Simulation summary

Calculations on H2 adsorbed on a full inhibitor layer of C6H6 (bound by C6H6 → C6H5* + ½ H2; 2.7 per nm²) on bare W(110) (1.48 nm² cell) with rev-vdW-DF2//r2SCAN+rVV10 (remark: r2SCAN+rVV10 missed its lab check on layers' densities and losses) yield an adsorption energy for molecular (undissociated) adsorption, negative if favorable of -0.08 eV.

Calculations on the reaction Rh(acac)3 → Rh(acac)2* + acac* (Rh(acac)3 = tris(acetylacetonato)rhodium) on clean TiN (100) facet (in-plane cell area 1.78 nm², pressure of the gas 10 Pa) with transition-state theory on r2SCAN+rVV10 (remark: this method missed its lab check on sticking probabilities; a higher saddle may lie on the way) yield a log10 of the backward rate constant (s⁻¹) at 250 °C of 10.5.

With r2SCAN+rVV10, we obtain for the reaction O-H* + LaCp3 → O-La(C5H5)2* + CpH (LaCp3 = tris(cyclopentadienyl)lanthanum) at a full inhibitor layer of aniline (bound by aniline + OH* → C6H6N* + H2O; 4.2 per nm²), less one molecule per cell, on amorphous HfO2 with 6.7×10¹⁴ OH/cm² (lateral cell area: 1.19 nm²) (remark: a surface atom is drawn up, over an unknown barrier; an unconfirmed saddle; one patch of a glass that a learned potential made) a H–C distance between the reacting atoms in the transition state of 1.34 Å, a La–O distance between the reacting atoms in the transition state of 2.51 Å, an O–H distance between the reacting atoms in the transition state of 1.30 Å, a r_TS(La–C), shortest of 5 reacting contacts of 2.98 Å and a longest of the 5 reacting La–C distances at the transition state of 3.93 Å.

Calculations on bis(ethylcyclopentadienyl)ruthenium adsorbed on a full inhibitor layer of benzoic acid (bound by PhCOOH → C7H5O2* + ½ H2; 1.9 per nm²), less one molecule per cell, on pristine Ru(0001) (in-plane cell area 1.57 nm², pressure of the gas 10 Pa) with transition-state theory on r2SCAN+rVV10 (remark: not checked against measurements; the inhibitors move aside, over an unknown barrier; with estimated vibrations) yield a log₁₀ of the equilibrium fractional surface coverage of the undissociated molecule at 250 °C, reactions excluded of 0.0.

With r2SCAN+rVV10, we obtain for the reaction OH* + Si(OH)(OtBu)3 → C12H27O4Si* + H2O (Si(OH)(OtBu)3 = tris(tert-butoxy)(hydroxy)silane) at a full inhibitor layer of (dimethylamino)trimethylsilane (bound by SiMe3(NMe2) + H* → SiC3H9* + C2H7N; 2.8 per nm²), less one molecule per cell, on amorphous SiO2 with 4.1 OH per nm² (1.45 nm² cell) (remark: one patch of a glass that a learned potential made; the slab has a lower form) a Bader charge on the reacting Si atom in the transition state of 3.34 e and a Bader charge on the reacting H atom in the transition state of 0.64 e.

Calculations on the reaction Ru(tmm)(CO)3 → Ru(CO)3* + tmm* (Ru(tmm)(CO)3 = tricarbonyl(trimethylenemethane)ruthenium) at a full inhibitor layer of aniline (bound by aniline → C6H6N* + ½ H2; 3.7 per nm²) on pristine Cu(110) (lateral cell area: 1.08 nm²) with optB88-vdW//r2SCAN+rVV10 (remark: not checked against measurements; a surface atom is drawn up, over an unknown barrier; from a constrained structure, not a true saddle) yield an E_TS relative to the separated reactants of 3.41 eV, a transition-state energy relative to the adsorbed state of 4.17 eV and a ΔE‡ shift of the TS level by the inhibitor (inhibited − uninhibited, best site on each) of 5.17 eV.